Calculated properties

Within DFT-r2SCAN, La3Ir2PtGa3 (P-62m) is found to have a calculated VBM–CBM gap of 0.00 eV.
Within DFT-r2SCAN, LaNd2Ta3O12 (Cmc21) is found to have a ΔH_f of -3.48 eV per atom.
ordered Sr0.8Ca0.2O (R-3m, rhombohedral) was studied in DFT-HSE06, where its ΔH_f equals -2.79 eV per atom.
Within r2SCAN+U, Be2MnF6 (C2, monoclinic) is found to have a mass density of 2.73 g/cm³ and a formation energy with respect to competing phases of 60 meV/atom.
NaNbV2O8 (Pnma, orthorhombic) was studied in r2SCAN+rVV10, where its net spin moment equals 0.00 μB per atom.
Within DFT-r2SCAN, Li12BaCa4 (P-6m2, hexagonal) is found to have a ΔH_f of 0.01 eV per atom.
Within HSE06 with spin-orbit coupling, CsAuO2 (Cmcm, orthorhombic) is found to have a ΔE_g (smallest vertical gap minus band gap, HSE06 with SOC) of 0.35 eV and an E_g(HSE06) − E_g(HSE06+SOC) of -0.04 eV.
Li3B2O4F (Amm2, orthorhombic) was studied in DFT-r2SCAN, where its mass density equals 2.30 g/cm³ and its atomisation energy per atom equals 5.56 eV per atom.
Within HSEsol, Na2ZnS2 (Ibam, orthorhombic) is found to have a calculated lowest direct bandgap of 3.50 eV, a mass density of 2.83 g/cm³ and a formation energy with respect to competing phases of 10 meV/atom.
Within r2SCAN+U, Zn3FeInO6 (R3m, rhombohedral) is found to have a calculated lowest direct bandgap of 1.81 eV.
Within DFT-r2SCAN, lutetium oxyfluoride (Pca2_1, orthorhombic) is found to have a mass density of 8.97 g/cm³, a formation energy with respect to competing phases of 12 meV/atom and an atomisation energy per atom of 6.82 eV per atom.
Within DFT-HSE06, Tl3BiI6 (C2/m, monoclinic) is found to have a calculated VBM–CBM gap of 1.02 eV.